Na4Cd2Si3O10 (space group C2/c), at 600 K by r2SCAN meta-GGA → lattice thermal conductivity 1.5 W/(m K), isotopically pure lattice thermal conductivity 1.5 W/(m K), lattice thermal conductivity in 100 nm grains 1.4 W/(m K), lattice thermal diffusivity 0.52 mm²/s, isochoric heat capacity 2.83 MJ/(m³ K), heat capacity weighted anharmonic linewidth percent of frequency 6.8